- MnGdO$_3$ in Pnma, #62: r2SCAN mass density 7.46 g/cm^3, decomposition energy (negative if stable) -41 meV atom⁻¹, E$_{coh}$ 6.13 eV per atom
- Sc2OSe2 in Pnma: HSE06 calculated min. direct gap 2.11 eV, bandgap calculated with spin–orbit coupling (SOC) 2.04 eV
- ZrS in P4/nmm, #129, wavelength: 930, thickness: 10: r²SCAN, for the best-conducting or the mean polarisation energy of the lowest-lying plasmon mode for the most conducting or the mean polarization 3.57 eV
- PbBi6O12 in R-3: r²SCAN+rVV10 mass density 9.45 g/cm^3, decomposition energy (negative if stable) 82 meV atom⁻¹, E$_{coh}$ 3.90 eV per atom, DOS(E$_F$) 0.48 per eV per atom
- Tl$_3$SiTe$_3$ in P$\bar{1}$, #2: HSE06 electron Fermi-surface complexity factor calculated with the HSE06 hybrid functional 2.5, smallest principal electron effective mass (HSE06) 0.51 m₀, largest principal electron effective mass (HSE06) 0.98 m₀, HSE06 minimum direct CB1–CB2 splitting near the CBM 0.05 eV, assured Fermi surface complexity factor for electrons from HSE06 0.9, assured HSE06 electron DOS effective mass 0.47 m₀
- CoMn$_3$Si in P2$_1$3, #198: r2SCAN V/N 12.4 A^3/atom
- InGaN2 in Pmc21: HSE06 κ$_L$ along the highest-κ$_L$ direction (BTE, HSE06, 300 K) 92.77 W m⁻¹ K⁻¹, κ$_L$ enhancement of the isotopically pure crystal over natural abundance at 300 K in HSE06 5.7 %
- AgBr2 in C2/m: PBEsol electron-phonon resistivity at 300 K along the direction of highest conductivity 40.34 μΩ·cm, resistivity anisotropy ρ$_{max}$/ρ$_{min}$ 178.77, phonon contribution to the electrical resistivity at 77 K (Ziman formula) 17.13 μΩ·cm, temperature coefficient of the phonon-limited resistivity at 300 K 0.343 % per K, τ$_{Drude}$(300 K) 5.2 fs, DFT-PBEsol intraband plasma frequency 3.43 eV
- RhPdB in Fdd2: r2SCAN bulk elastic modulus 237 GPa
- Nb$_3$C$_2$ in R$\bar{3}$m, #166: r2SCAN shear modulus 143 GPa, tensile modulus 360 GPa
- In$_3$CuSb$_2$Te$_2$ in P$\bar{4}$m2, #115: r²SCAN+rVV10 net magnetization 0.00 μ_B/atom
- Ca2Zn3S5 in I-4m2: HSE06 formation enthalpy -1.34 eV per atom
- SnCdNd in I4/mmm, #139: r2SCAN bulk elastic modulus 62 GPa
- Sm4RhIn in F-43m: linear response in r²SCAN electron-phonon coupling constant λ 0.44
- BiScTeO6 in P-31c: r²SCAN+rVV10 bulk elastic modulus 142 GPa
- Cu$_3$IrMg$_2$ in R$\bar{3}$m, #166: the bands' velocities (r²SCAN, with PBEsol's spin-orbit correction) plasma frequency (r2SCAN, with any SOC correction) 4.29 eV